Calculated properties

[PET-OMAD-S (machine-learned potential)] trigonal N₆Sc₅Y [P-3m1, No. 164]: Hill-averaged shear modulus GH = 156.2 GPa, modulus of elasticity (Hill average) = 369.8 GPa, elastic modulus C11 = 400.4 GPa, elastic modulus C12 = 93.45 GPa, elastic modulus C13 = 88.80 GPa, elastic modulus C33 = 410.6 GPa